formula  space group  system  method  remark  result
Sn₃HfSSe₇  Cm, #8  -  r2SCAN+rVV10  -  calculated energy gap 0.2 eV
Mg₃HfTi₂Ag₆  Cmmm, #65  +2% axial strain in the [100] direction  MS-PBEl  -  magnetic moment 0.3 μB/atom
FeCoPd₂  Pmmm, #47  -  WC  -  magnetic moment 1.4 μB/atom
ScBiO4  Cmmm  at 4 GPa  DFT-r2SCAN  -  calculated lowest direct band-gap energy E_dir 0.877 eV
ordered Al₀.₅In₀.₅S  R3m, #160  -  DFT (LDA)  without LO-TO splitting  maximum zone-center phonon frequency (no LO-TO splitting) 404 cm⁻¹
CO2  Pbcn  -  HSE06+D3  -  frequency of the lowest Γ-point optical mode (negative values denote imaginary frequencies) 19.52 cm⁻¹
Pd₂Cu₃In₃  P6̄2m, #189  -  MACE-MPA-0 (machine-learned potential)  doubtful: it relaxed to a cell whose proportions differ from the given one's by over 8%  E_form -0.2 eV atom⁻¹
In₂BiSb  P2₁/m, #11  +0.75% isotropic strain within the (100) plane  MACE-MPA-0 (machine-learned potential)  -  V/N 32 Å3/atom